First-principles data

At the PBEsol on HSE06 geometries level, a Hf-for-Zr substitution paired with an O interstitial in monoclinic O<sub>2</sub>Zr (P2<sub>1</sub>/c, no. 14) (charge -1, spin 1/2, about C1 symmetry, nucleus: Zr with 8 O at 2.07 to 2.33 Å, 2.11 Å from the atom with the most spin) (remark: this charge is never the stable one; the isotropic part is numerically unsure by about 3 MHz; the isotropic part lacks core polarization) shows an isotropic ⁹¹Zr HFCC of 11.9 MHz.